Simulation summary

[r2SCAN meta-GGA] NaInSb4 [No. 62]: rigidity modulus = 12 GPa, Young's modulus of elasticity = 30 GPa
[r2SCAN meta-GGA] bixbyite Gd2O3: rigidity modulus = 59 GPa, Young's modulus of elasticity = 155 GPa; vs lab value: shear modulus 55 GPa (cubic, 293 K), Young's modulus 124 GPa (cubic)
[r2SCAN meta-GGA] ordered Mg0.5Zn0.5O [No. 129]: rigidity modulus = 101 GPa, Young's modulus of elasticity = 255 GPa
[r2SCAN meta-GGA] K2BaYSe3I [No. 11]: rigidity modulus = 16 GPa, Young's modulus of elasticity = 40 GPa
[r2SCAN meta-GGA] Pb2Si3O6(TeO3)2 [No. 198]: rigidity modulus = 48 GPa, Young's modulus of elasticity = 116 GPa
[r2SCAN+rVV10] ordered Sn0.5Ge0.5S [No. 14]: rigidity modulus = 22 GPa, Young's modulus of elasticity = 54 GPa
[r2SCAN meta-GGA] MgRu2Ir3 [Pmn21]: rigidity modulus = 142 GPa, Young's modulus of elasticity = 365 GPa
[r2SCAN+rVV10] BaZrTe3 [No. 62]: rigidity modulus = 21 GPa, Young's modulus of elasticity = 54 GPa
[r2SCAN+U] FeVO3 [No. 148]: rigidity modulus = 91 GPa, Young's modulus of elasticity = 240 GPa
[r2SCAN meta-GGA] YRe2AlC [No. 63]: rigidity modulus = 66 GPa, Young's modulus of elasticity = 177 GPa
[r2SCAN meta-GGA] Cu2HgSiSe4 [Pmn21]: rigidity modulus = 26 GPa, Young's modulus of elasticity = 68 GPa
[r2SCAN meta-GGA] ZnBe2V2O8 [No. 147]: rigidity modulus = 48 GPa, Young's modulus of elasticity = 129 GPa
[r2SCAN+U] Mn4B6O13 [No. 217]: rigidity modulus = 75 GPa, Young's modulus of elasticity = 198 GPa
[r2SCAN meta-GGA] Cs4Ti3SiB4O16 [I-42m]: rigidity modulus = 62 GPa, Young's modulus of elasticity = 161 GPa
[r2SCAN meta-GGA] ThOs4Sb12 [No. 204]: rigidity modulus = 72 GPa, Young's modulus of elasticity = 179 GPa
[r2SCAN+U] CoTaO4 [I41md]: rigidity modulus = 104 GPa, Young's modulus of elasticity = 269 GPa
[r2SCAN meta-GGA] ordered Ba0.5Ca0.5Cu2O4 [No. 65]: rigidity modulus = 27 GPa, Young's modulus of elasticity = 72 GPa
[DFT (PBEsol)] Ti3Se4 [No. 176]: rigidity modulus = 48 GPa, Young's modulus of elasticity = 116 GPa
[r2SCAN meta-GGA] Hf3O [No. 167]: rigidity modulus = 85 GPa, Young's modulus of elasticity = 217 GPa
[r2SCAN meta-GGA] Cs8AuTl3In8 [R-3c]: rigidity modulus = 7 GPa, Young's modulus of elasticity = 17 GPa
[r2SCAN meta-GGA] ScNb4B6P2 [P-6m2]: rigidity modulus = 195 GPa, Young's modulus of elasticity = 458 GPa
[r2SCAN+rVV10] Si2S3 [No. 148]: rigidity modulus = 15 GPa, Young's modulus of elasticity = 38 GPa
[r2SCAN meta-GGA] Na4Al4Si19 [I-43m]: rigidity modulus = 40 GPa, Young's modulus of elasticity = 103 GPa
[r2SCAN+rVV10] ordered InAs0.25P0.75 [No. 38]: rigidity modulus = 32 GPa, Young's modulus of elasticity = 84 GPa